First-principles data

At the r2SCAN+D3(BJ) level, Te substituting for Se (site 3 of 3) in Sb4Se3 (R-3m) (5.56% Te) shows a DOS within ~0.4 eV of EF of 0.112 states/eV per atom. At the TPSS level, the point defect V_Hg^× in CdHgZn2S4 (I-4) (supercell size: 32 atoms) (remark: doubtful: the moment doesn't fit the electron count, so bands are partly filled on this k-mesh) shows a net magnetic moment of the simulation cell (spin only) of 1.218 μB and a maximum site-projected spin moment of 0.182 μB. At the PBEsol level, FeIr2Pt (I-4m2) shows an elastic constant C12 of 232.5 GPa, an elastic constant C13 of 209.0 GPa, an elastic constant C33 of 471.6 GPa, an elastic constant C44 of 186.0 GPa, a maximum site-projected spin moment of 2.787 μB and a νH of 0.279. According to r2SCAN+SOC, Ba2AgCu (11-20) (R3m) (9.2 Å thick) (remark: doubtful: it includes the strain energy of another functional's geometry) has a surface energy per unit area of 0.5 J/m². According to MACE-MPA-0+D3(BJ) (machine-learned potential), the point defect Pt_Se (site 1 of 3) in HfSe3 (P21/m) (1-in-24 replacement) has a substitution energy of 0.8 eV. At the r2SCAN+D3(BJ)-ATM level, the point defect Tl_In in Ti4InN2S (P-6m2) (1-in-4 replacement) shows a substitution energy of 0.5 eV. According to r²SCAN, Sr2Cu2Zn (C2/m) has a cell parameter a of 7.405 angstrom, a lattice parameter b of 9.538 angstrom and a c of 4.278 angstrom. At the r²SCAN level, the point defect V_C^× in Zr4AuSnC2 (P-6m2) (supercell size: 32 atoms) shows an average outward breathing displacement of the defect's nearest neighbours of 0.076 angstrom and a maximum change in position of a host atom of 0.097 angstrom. According to rVV10, the point defect Ga_i^× in GaCl (C2/m) (supercell size: 32 atoms) has a calculated energy of the lowest unoccupied state relative to the highest occupied state of 0.000 eV. According to SevenNet-l3i5 (machine-learned potential), Mn4RhAu3Sb4 (P-43m) has a heat of formation of -0.1 eV atom⁻¹. At the PBE0 level, the point defect Te_i^× in Cd3Hg3S5Te (P3m1) (supercell size: 36 atoms) shows a calculated largest eigenvalue gap in the neighborhood of the Fermi level of 1.115 eV and a calculated energy of the lowest unoccupied state relative to the highest occupied state of 1.115 eV. At the r²SCAN level, Zr2Sn6S11BrTe4 (Cm) shows a DOS within ~0.4 eV of EF of 0.227 states/eV per atom. At the HSE06+D3(BJ) level, UNI (P4/nmm) shows a magnetization M of 0.7 μ_B/atom. According to mBEEF, a neutral Pd vacancy (site 2 of 2) in Pd2F5 (P-1) (28-atom cell, F-rich) (remark: doubtful: it includes the strain energy of another functional's geometry) has a ΔEf of -3.8 eV. At the SOGGA level, the point defect V_P^× (site 2 of 2) in Al3N2P (Cm) (36-atom supercell, referenced to the pure elements) shows a ΔEf of 1.3 eV. According to LDA, NbIrCo (P63/mmc) (remark: without LO-TO splitting) has a highest Γ-point phonon frequency of 266 cm^-1. According to r²SCAN, the (100) surface of Zr2N2O (I4/mmm) (8.0 Å film) has a surface energy per unit area of 1.1 J/m². According to LDA, the point defect Ag_Cd in CdSnO3 (R32) (1-in-6 replacement) has a net magnetic moment of the simulation cell (spin only) of 1.04 μB and a maximum site-projected spin moment of 0.360 μB. According to r²SCAN, Rh substituting for Al (site 2 of 2) in CaAl2O4 (P21/m) (1 in 8) has a cell parameter a of 5.600 angstrom, a lattice parameter b of 3.809 angstrom, a c of 7.080 angstrom, an avg. dopant–NN distance (6 neighbors) of 2.012 angstrom and a lattice volume change on a per-atom basis of 2.373 %. According to PBEsol, a neutral N interstitial in ZrTi5N6 (P4/mmm) (48-atom cell, from the pure elements) has a ΔEf of 3.1 eV. At the PET-MAD-S 1.6 (machine-learned potential) level, ZrNbV4Ir2 (Pm) shows a heat of formation of -0.4 eV atom⁻¹. According to MACE-MPA-0 (machine-learned potential), the (001) surface of YWN2 (Pnma) (15.6 Å film) has a surface energy per unit area of 1.8 J/m². According to rVV10, the point defect As_S (next to 1 Nb and 2 Ta) in TaNb2WS8 (Pmm2) (1-in-16 replacement) has a DOS within ~0.4 eV of EF of 0.605 states/eV per atom. According to HSE06+D3(BJ), HfSSe (P21/m) has an absorption edge at α = 10 μm⁻¹ of 2.370 eV, a R(589 nm) of 31.93 %, an index of refraction at 589 nm of 3.596, an extinction coefficient at 589 nm of 0.081, an index of refraction at 193 nm of 2.579 and an extinction coefficient at 193 nm of 1.721.